Calculated properties

Formula	Symmetry	System	Method	Result
cubic RhCu	Pm-3m	at a pressure of 12 GPa	TPSS	near-Fermi-level density of states (DOS, window half-width ≈ 0.2 eV) 1.912 states/eV per atom; average band velocity magnitude at E_F 2.784 10⁵ m/s
B2 TiZn	Pm-3m	-	PBE	shear modulus (VRH average) 46.45 GPa; Hill-averaged Young's modulus 122.5 GPa; C11 131.4 GPa; C12 103.5 GPa; C44 97.75 GPa; polycrystalline Poisson's ratio ν (Hill average) 0.319
rhombohedral K₂ReCl₃Br₃	R3m	[0001], [1-100] shear strain component = +3%	HSE06@PBE	calculated electronic band gap 2.60 eV
monoclinic TiNbMo₂	C2/m	[001], [010] shear strain component = +4.5%	LDA	near-Fermi-level density of states (DOS, window half-width ≈ 0.2 eV) 1.046 states/eV per atom; average band velocity magnitude at E_F 4.796 10⁵ m/s; strain energy 7.975 meV atom⁻¹; shear stress 3.647 GPa
BaSrTi2O6	P4/mmm	-	PBE	average electron effective mass 0.60 m0
GaAlP2	P3m1	on the lattice of GaAlAs2	PBEsol	C33 126.2 GPa; C44 37.63 GPa; polycrystalline Poisson's ratio ν (Hill average) 0.156; v_L (polycrystal) 6.119 km/s; aggregate shear-wave velocity V_S 3.908 km/s; Debye temperature from elastic constants 450.8 K
trigonal InGa₃N₄	P3m1	-	PET-OMat-S+D3(BJ) (machine-learned potential)	formation energy -0.42 eV/atom
tetragonal PtCd₂Zn	P4/mmm	under uniaxial strain of +1% in the [001] direction	SevenNet-l3i5 (machine-learned potential)	mean atomic volume 18.3 Å3/atom